| crystal | symmetry | method | result |
|---|---|---|---|
| rhombohedral Mg2HfGeO6 | R3 | MACE-MPA-0 (machine-learned potential) | second-order elastic constant C44 68.26 GPa; ν (Hill average) 0.266; longitudinal sound velocity vl (polycrystalline) 6.412 km/s; vt (polycrystal) 3.618 km/s; Debye temperature from elastic wave velocities 540.8 K |
| tetragonal SnSrNb2O6 | P4/mmm | MACE-MPA-0 (machine-learned potential) | second-order elastic constant C44 26.07 GPa; ν (Hill average) 0.373; longitudinal sound velocity vl (polycrystalline) 6.527 km/s; vt (polycrystal) 2.933 km/s; Debye temperature from elastic wave velocities 411.5 K |
| trigonal SnSi5C6 | P3m1 | SevenNet-l3i5 (machine-learned potential) | second-order elastic constant C44 99.16 GPa |
| trigonal VTa2CN2 | P3m1 | PET-MAD-S 1.6 (machine-learned potential) | second-order elastic constant C44 174.6 GPa; ν (Hill average) 0.201; longitudinal sound velocity vl (polycrystalline) 6.805 km/s; vt (polycrystal) 4.165 km/s; Debye temperature from elastic wave velocities 629.1 K |